* Zr4ZnAs (#124): r2SCAN magnitude of the Zn quadrupole coupling constant 7.16 MHz, max. NQR freq. (Zn) 2.15 MHz, EFG Vzz (As) 18.2 ×10²¹ V/m², As-site field-gradient asymmetry parameter 0.00, magnitude of the As quadrupole coupling constant 137 MHz, max. NQR freq. (As) 68.6 MHz
* KPdSb2 (R3m): r2SCAN+rVV10 magnitude of the Pd quadrupole coupling constant 20.5 MHz, max. NQR freq. (Pd) 6.16 MHz
* Na2Ti2Bi2O (#139): r2SCAN magnitude of the Ti quadrupole coupling constant 27.3 MHz, max. NQR freq. (Ti) 5.81 MHz, EFG Vzz (Bi) -11.6 ×10²¹ V/m², Bi-site field-gradient asymmetry parameter 0.02, magnitude of the Bi quadrupole coupling constant 118 MHz, max. NQR freq. (Bi) 19.7 MHz
* Na2CoAuH6 (#164): r2SCAN magnitude of the Co quadrupole coupling constant 38.8 MHz, max. NQR freq. (Co) 8.32 MHz, EFG Vzz (H) 0.97 ×10²¹ V/m², H-site field-gradient asymmetry parameter 0.07, magnitude of the H quadrupole coupling constant 0.067 MHz, max. NQR freq. (H) 0.051 MHz
* NbPd2Au (#59): r2SCAN magnitude of the Pd quadrupole coupling constant 19.9 MHz, max. NQR freq. (Pd) 5.56 MHz
* Ca3InO (#194): r2SCAN magnitude of the In quadrupole coupling constant 42.4 MHz, max. NQR freq. (In) 7.06 MHz, EFG Vzz (O) -2.12 ×10²¹ V/m², O-site field-gradient asymmetry parameter 0.00, magnitude of the O quadrupole coupling constant 1.31 MHz, max. NQR freq. (O) 0.394 MHz
* BaAsN (#187): r2SCAN+rVV10 magnitude of the N quadrupole coupling constant 3.66 MHz, max. NQR freq. (N) 2.75 MHz
* SrCaRh2In4 (#38): r2SCAN magnitude of the Ca quadrupole coupling constant 2.93 MHz, max. NQR freq. (Ca) 0.579 MHz
* Ca2ScPd3 (P4/mmm): r2SCAN magnitude of the Sc quadrupole coupling constant 6.27 MHz, max. NQR freq. (Sc) 1.34 MHz
* C7H9NO (#14): r2SCAN+rVV10 magnitude of the N quadrupole coupling constant 3.63 MHz, max. NQR freq. (N) 3.04 MHz
* Eu(SH)I (#186): r2SCAN+rVV10 magnitude of the H quadrupole coupling constant 0.153 MHz, max. NQR freq. (H) 0.115 MHz, EFG Vzz (S) 15.8 ×10²¹ V/m², S-site field-gradient asymmetry parameter 0.00, magnitude of the S quadrupole coupling constant 26.5 MHz, max. NQR freq. (S) 13.2 MHz
* Ag2CdGeTe2Se2 (#5): r2SCAN+rVV10 magnitude of the Ge quadrupole coupling constant 0.972 MHz, max. NQR freq. (Ge) 0.162 MHz, EFG Vzz (Te) 45.9 ×10²¹ V/m², Te-site field-gradient asymmetry parameter 0.41, EFG Vzz (Se) 28.7 ×10²¹ V/m², Se-site field-gradient asymmetry parameter 0.44
* Hf3Ni2CuZn3 (#189): r2SCAN magnitude of the Ni quadrupole coupling constant 27.0 MHz, max. NQR freq. (Ni) 13.5 MHz, EFG Vzz (Cu) 1.47 ×10²¹ V/m², Cu-site field-gradient asymmetry parameter 0.00, magnitude of the Cu quadrupole coupling constant 7.80 MHz, max. NQR freq. (Cu) 3.90 MHz
* Y4RuBi (#15): r2SCAN magnitude of the Bi quadrupole coupling constant 297 MHz, max. NQR freq. (Bi) 49.3 MHz
* Na3Sc2InS6 (C2/m): r2SCAN magnitude of the In quadrupole coupling constant 6.26 MHz, max. NQR freq. (In) 1.04 MHz
* Cs2LiAsS4 (Fddd): r2SCAN+rVV10 magnitude of the Li quadrupole coupling constant 0.014 MHz, max. NQR freq. (Li) 0.008 MHz, EFG Vzz (As) 0.037 ×10²¹ V/m², As-site field-gradient asymmetry parameter 0.61, magnitude of the As quadrupole coupling constant 0.276 MHz, max. NQR freq. (As) 0.146 MHz